crystal; measured; method; remark; result
HfGe2 on GaSb(001); -; DFT-r2SCAN; -; interfacial energy γ 0.676 J/m^2
zirconium trisulfide (001)/cuprous oxide (110); -; r2SCAN+rVV10; -; "work per unit area to separate the interface into two free surfaces 0.748 J/m^2; minimum distance across the interface d_min 2.13 Å; interface dipole 0.223 eV"
Ni(001) on CaMoO4(001) (scheelite structure); -; r2SCAN+rVV10; this method failed a lab check: a work of adhesion's change between two substrates; "reversible work per unit area to separate the interface into two free surfaces 1.29 J/m^2; work of adhesion Wad (at most 2γ_metal) 1.29 J/m^2; θc 124 deg"
FeNi3(100)/trigonal germanium dioxide (10-11); -; r2SCAN+rVV10; -; minimum distance across the interface d_min 1.95 Å
Fm-3m Pd(110) on I4/mmm Bi2O2Se(103); -; r2SCAN+rVV10 with HSE06 band edges; this method failed a lab check: a barrier's change between two metals on one substrate; "φBn 0.0328 eV; φBp 0.916 eV"
Fm-3m CoSi2(110) on R-3c Ba3W2O9(01-12); -; r2SCAN+rVV10 with HSE06 band edges; this method failed a lab check: a barrier's change between two metals on one substrate; "φBn 0.785 eV; φBp 4.14 eV"
indium arsenide/Ga0.8125In0.1875Sb on a (110) GaSb substrate; -; HSE06+SOC; -; "conduction band lineup (second layer measured from the first layer) 0.875 eV; valence band lineup (first layer measured from the second layer) -0.677 eV; computed bandgap of the first layer 0.253 eV; computed bandgap of the second layer 0.452 eV"
NdSF(001) with a tungsten diselenide (0001) overlayer; -; r2SCAN+rVV10 with HSE06 band edges; 4f levels left out; "valence band lineup (film measured from the substrate) 1.82 eV; conduction band lineup (film measured from the substrate) 1.18 eV"
fcc hafnium metal; Hf (P63/mmc): bulk modulus 109 GPa (300 K); DFT-r2SCAN; -; bulk modulus K 103 GPa
copper indium diselenide (101) with a Rb2HgO2(001) overlayer; -; r2SCAN+rVV10 with HSE06 band edges; -; "valence band lineup (film measured from the substrate) 0.487 eV; conduction band lineup (film measured from the substrate) 3.14 eV"
strontium germanate (10-1)/silica(110) (I-42d); -; r2SCAN+rVV10; -; "work per unit area to separate the interface into two free surfaces 1.11 J/m^2; minimum distance across the interface d_min 1.61 Å; interface dipole -0.159 eV"
YMg(111)/SrZn2P2(0001); -; r2SCAN+rVV10; this method failed a lab check: work of separation; work per unit area to separate the interface into two free surfaces 2.19 J/m^2
R-3c TeO3(01-12) on Fddd RuAl2(101); -; r2SCAN+rVV10 with HSE06 band edges; -; "valence band lineup (film measured from the substrate) -3.43 eV; conduction band lineup (film measured from the substrate) -0.876 eV"
P63/mmc WS2(0001) on Fm-3m GeTe(111); -; r2SCAN+rVV10 with HSE06 band edges; -; "valence band lineup (film measured from the substrate) -1.04 eV; conduction band lineup (film measured from the substrate) 0.180 eV"
Cu(001) on AlF3(01−12) (rhombohedral trifluoride structure); -; r2SCAN+rVV10; this method failed a lab check: a work of adhesion's change between two substrates; "reversible work per unit area to separate the interface into two free surfaces 0.410 J/m^2; work of adhesion Wad (at most 2γ_metal) 0.407 J/m^2; θc 143 deg"
In4Sn3O12(100) with a cubic zinc sulfide (110) overlayer; -; r2SCAN+rVV10 with HSE06 band edges; -; "valence band lineup (film measured from the substrate) 1.87 eV; conduction band lineup (film measured from the substrate) 2.49 eV"